Within HSE06 hybrid DFT, beta-CsBiS2 is found to have a calculated band gap of 2.36 eV. In experiments on it, the band gap is 1.43 eV (β, CsSbS2 type).
KNdPdO3 (C2/m) was studied in DD-r2SCANH (remark: 4f levels left out), where its calculated band gap equals 2.83 eV.
Within r2SCANh, Al31Ge16BS16 (P2) is found to have a calculated band gap of 1.90 eV.
Cu6Zn3Sn3Se4S8 (Cm) was studied in r2SCAN meta-GGA, where its calculated band gap equals 0.18 eV.
TlHo5Te4 (I4/m) was studied in r2SCAN+rVV10 (remark: 4f levels left out), where its calculated band gap equals 0.00 eV.
Within HSE06 hybrid DFT, Cd2SeS (Pna21) is found to have a calculated band gap of 1.89 eV.
Cs2S2 (Immm) was studied in HSE06 hybrid DFT, where its calculated band gap equals 2.70 eV.
Within HSE06 hybrid DFT, Cs3AgTe2 (R-3c) is found to have a calculated band gap of 2.71 eV.